Calculated properties

| formula | symmetry | system | theory | remark | result |
|---|---|---|---|---|---|
| reduced-density amorphous InGaZnO4 (ρ = 5.53 g cm⁻³) | - | O atom (neighbours In at 2.03 Å (which has 6 O), In at 2.04 Å (5 O), In at 2.07 Å (5 O); 2.66 Å from the defect) at interstitial H (charge -1; as H on metal; nearest metals In at 1.8 Å, In at 2.1 Å, Zn at 2.9 Å, In at 3.4 Å and In at 3.5 Å) | LAK on r2SCAN geometries | such values missed their lab check; a learned potential made the glass; usually not the lowest form at this charge | quadrupole coupling C_Q of ¹⁷O 4.71 MHz; field-gradient asymmetry η 0.31 |
| trimethyl(pyrrolidino)silane adsorbed on Si0.5Ge0.5(100)-(2×1), with one H on each dimer atom | - | not dissociated, surface concentration 0.82E14 cm-2 | rev-vdW-DF2//r2SCAN+rVV10 | not checked against measurements; one random arrangement of the alloy | adsorption energy (negative if bound) -0.53 eV |
| (41-52) twin boundary in WC-type WC | - | - | r²SCAN | not checked against measurements | grain boundary energy 3.919 J/m²; excess volume per area 0.23 Å |
| bixbyite indium oxide | #206 | defect pair of Ga incorporated on the In sublattice and an In vacancy, charge 0, spin 1/2, on the In site with 6 O at a mean 2.19 Å and the In site with 6 O at a mean 2.19 Å, about C1 symmetry, nucleus: In with 6 O at 2.13 to 2.45 Å, 2.45 Å from the atom with the most spin | r2SCAN on HSE06 geometries | the isotropic part lacks core polarization | isotropic ¹¹⁵In hyperfine coupling a -38.0 MHz; axial ¹¹⁵In hyperfine coupling b (A∥ = a + 2b) 0.43 MHz |